According to DD-r2SCANH, a Cd-for-Hg substitution (CdHg) in MgHgSi2P4 (No. 82) (1 of 5 replaced) has a calculated maximum gap around the Fermi energy of 2.279 eV and a calculated HOMO-LUMO energy gap ΔEHL of 2.279 eV. According to HSE06, a Ce-for-Ca substitution (CeCa) in brownmillerite Ca2Al2O5 (1 of 8 replaced) has a calculated maximum gap around the Fermi energy of 2.160 eV, a calculated HOMO-LUMO energy gap ΔEHL of 1.015 eV, a cell spin magnetic moment of 2 μB and a largest local spin magnetic moment μ_spin of 1.094 μB.